DFT results

r2SCAN meta-GGA run on a Ti vacancy in a stack of amorphous Ta2O5 between TiN(001) electrodes with 5.2 more O per nm², in the electrode's outer plane at interface 1, at a site bonded to 5 N + 1 O, 8.6×10¹³ per cm² (remark: one site in one model) finished: distance between the closest O and N atoms across the vacancy = 2.95 Å